Computed values

We ran PBE+D3(BJ) on BiTaSe4 (space group P-6m2) (-1.5% biaxial strain in the (0001) plane) and found that its a-axis lattice constant is 3.502 Å, its lattice parameter c is 13.32 Å, its D_calc is 8.283 g/cc, its average nearest-neighbor distance is 2.745 Å, its shortest Se–neighbor distance in the first coordination shell is 2.614 Å and its longest Se bond length in the first coordination shell is 2.876 Å.